compound; symmetry; case; method; remark; result
Rh (rhodium); Fm-3m; oxygen interstitial, lowest-energy site, O coordinated by 4 Rh; r²SCAN; -; "shortest O-Rh distance 1.92 Å; distance of O from the nearest ideal Rh site 1.65 Å"
rock salt Al0.75Sc0.25N with Ca on 2.08% of the cation sites and Hf on 2.08% of the cation sites; -; stress-free, one quasi-random Al34Sc12HfCaN48 cell; HSE06 on r2SCAN+rVV10 geometries; this method missed its lab check; theoretical band gap (counting any defect levels) 2.62 eV
monoclinic ZrO2; P21/c; S on O's site, on the O site with 3 Zr neighbours at a mean 2.09 Å, net spin 0 μB at charge +6 and 1 μB at charge +5, in a metastable form at charge +5; HISS; "it has rearranged away from the named sites; one charge is never the lowest (negative U); an unsure charge correction; the host also self-traps holes; such values missed their lab check"; "vertical emission energy if radiative (hole capture at charge +5) 3.66 eV; vertical photoionization energy (hole release from charge +6) 5.59 eV"
PtAl2 (platinum dialuminide); Fm-3m; oxygen interstitial; RPBE + defect scattering theory; not checked against measurements; residual resistivity in the dilute limit 9.49 μΩ cm per at.%
Hf3Cu4Si4; Immm; r2SCAN structure, axes a < b < c; HSE06; -; ballistic conductance per area (across the (111) plane) 0.391 ×10¹⁵ S/m²
beta-silicon nitride; -; nitrogen self-interstitial, spin-polarized, total moment 0 μB at charge state -1 and 1 μB at charge state -2, not the lowest-energy structure but a metastable one at charge state -1; r²SCAN; "one charge is never the lowest (negative U); such energies were too low in their lab check"; "vertical photoionization energy (electron release from charge -2) 3.57 eV; vertical emission energy if radiative (hole capture at charge -2) 1.42 eV"
clean (10-10)-oriented slab of wurtzite ZnO; -; ligand transfer O* + BBr3 → O-BBr2* + Br*, which hands Br to a top Zn atom (originally bonded to 3 O), in-plane supercell area: 1.34 nm2; r2SCAN+rVV10; not checked against measurements; reaction energy (from the separated reactants to the product) -3.40 eV
Al0.75Sc0.25N:Mg (rock salt, 6.25 cation% Mg, 2.08% of N sites vacant for charge compensation); -; zero stress, one Al33Sc12Mg3N47 special quasirandom structure (SQS); r²SCAN; the same calculation in r2SCAN+rVV10 missed its lab check; energy relative to the wurtzite phase 149.6 meV per formula unit